Computed values

Zr₂NbCN₂ (Imm2), (010) facet, 4.5 Å slab
functional: r²SCAN
calculated band-gap energy: 0.00 eV

Ge₃Si₃N₈ (P-6), neutral H interstitial, 28-atom host supercell
functional: PBEsol
largest host-atom relaxation distance: 0.165 Å

TiNbSi₄ (F222), (110) facet, 8.3 Å slab
functional: PBE
WF: 4.26 eV

Mo₃CrN₄ (P-6m2), (11-20) facet, 5.6 Å slab
functional: PBEsol
remark: doubtful
calculated band-gap energy: 0.00 eV

bcc In, (001) facet, 11.4 Å slab
functional: PBEsol
WF: 3.85 eV
measured: In (I4/mmm): work function 4.09 eV (polycrystal, photoelectric effect)

MgZnSe₂ (P3m1), (11-20) facet, 4.1 Å slab
functional: PBEsol
calculated lowest direct band-gap energy E_dir: 2.910 eV

KLaSiS₄ (P2₁/m), substitutional Cl on the S site (site 3 of 3), dopant: Cl, 12.5%
functional: HSE06
calculated widest band gap in the vicinity of the Fermi level: 1.278 eV
calculated energy separation between the highest filled and lowest empty states: 1.227 eV
net spin magnetic moment per cell: 1 μ_B
largest on-site spin moment: 0.154 μ_B

gamma-Si3N4 (Fd-3m)
functional: r²SCAN
calculated widest band gap in the vicinity of the Fermi level: 4.029 eV
calculated energy separation between the highest filled and lowest empty states: 4.029 eV
measured: band gap 5.05 eV (γ, spinel)

TaNb₃ (Fm-3m)
functional: PBEsol
theoretical density: 10.87 g/cc
⟨d_NN⟩: 2.836 Å
lattice parameter a: 6.549 Å
average distance between Nb and its 8 nearest neighbours: 2.836 Å
average distance between Ta and its 8 nearest neighbours: 2.836 Å

Pb₅SeTe₄ (I4/mmm)
functional: r²SCAN+rVV10
remark: doubtful: it includes the strain energy of another functional's geometry
enthalpy of formation: -0.51 eV atom⁻¹

Nb₃Mo₄ (C2/m), (100) facet, 10.1 Å slab
functional: PBE
⟨d_NN⟩: 2.678 Å
film thickness (nucleus to nucleus): 8.904 Å
minimum interatomic distance: 2.615 Å

Pd4SiGe3 (Pm)
functional: PET-OMAD-S (machine-learned potential)
K_0: 141 GPa

CuPt-ordered InGaSb₂
functional: PBE
lattice parameter a: 4.543 Å
unit-cell parameter c: 22.35 Å

MgIn (P4/mmm), (110) surface, 4.6 Å film
functional: PET-MAD-S 1.6 (machine-learned potential)
γ_surf: 0.62 J/m^2

Hg2SSe (P3m1), (11-20) surface, 6.4 Å film
functional: PBEsol
γ_surf: 0.19 J/m^2

HgZn₃S₃Se (P3m1), substitutional Au on the Hg site, substitution level 1/4
functional: PBE
remark: doubtful: the moment doesn't fit the electron count, so bands are partly filled on this k-mesh
net spin magnetic moment per cell: 0.556 μ_B
largest on-site spin moment: 0.082 μ_B

Si₆CSn₅ (Cm)
functional: PBEsol
remark: doubtful: it includes the strain energy of another functional's geometry
enthalpy of formation: 0.26 eV atom⁻¹

BiSbTe₃ (R3m)
functional: LDA
calculated lowest direct band-gap energy E_dir: 0.204 eV

Ge₅C₃ (P-43m)
functional: LDA
enthalpy of formation: 0.61 eV atom⁻¹

CdZrCSe (P3m1), (11-20) surface, 4.0 Å film
functional: PBE
γ_surf: 0.54 J/m^2

InGa₂AlO₆ (R3), substitutional Sn on the In site, substitution level 1/4
functional: LDA
ΔE_sub: 1.52 eV

wurtzite HgTe, (11-20) facet, 4.6 Å slab
functional: PBEsol
⟨d_NN⟩: 2.723 Å
film thickness (nucleus to nucleus): 2.786 Å
minimum interatomic distance: 2.723 Å

Ge₇Si (Amm2), neutral antisite Ge on the Si sublattice, Ge-rich environment, 32 atoms per supercell
functional: PET-OMAD-S (machine-learned potential)
formation energy E_f: 0.00 eV

NbFeSb half-Heusler, neutral Fe vacancy, 24-atom host supercell
functional: PBE
average outward breathing displacement of the defect's nearest neighbours: -0.051 Å
largest host-atom relaxation distance: 0.094 Å